V6Al2C (space group Immm, no. 71); GGA-PBEsol; ΔHf -0.3 eV per atom
Tl3GaAlSb5 (space group Imm2, no. 44); OFR2 (remark: doubtful: it includes the strain energy of another functional's geometry); ΔHf 0.0 eV per atom
Mg2ZnAl (space group P4mm); PET-OMat-S (machine-learned potential); ΔHf 0.0 eV per atom
HfCo2NiSi5 (space group P3m1, no. 156); r2SCAN+rVV10 (remark: doubtful: it includes the strain energy of another functional's geometry); ΔHf -0.4 eV per atom
Sc2NaInSe4 (space group P2/m, no. 10); SG4; ΔHf -1.3 eV per atom
Co5Ga4Al (space group P4/mmm, no. 123); DFT-LDA (remark: doubtful: it includes the strain energy of another functional's geometry); ΔHf -0.5 eV per atom
Ti2CoZn (space group P4/mmm, no. 123); GGA-PBEsol; ΔHf -0.3 eV per atom
Al2InGa5As7Sb (space group Pm, no. 6); r²SCAN; ΔHf -0.4 eV per atom